crystal	theory	remark	Eth (thermochemical, 0 K) [eV]
e + SiHI₂ → H + SiI₂+ + 2e (dissociative ionization, gas phase)	CCSD(T)//ωB97X-D3(BJ)	not checked against measurements	10.78
the gas-phase dissociative electron attachment e⁻ + GaCl(OH2) → GaCl⁻ + H2O	r2SCAN-D4//ωB97X-D3(BJ)	not checked against measurements	0.00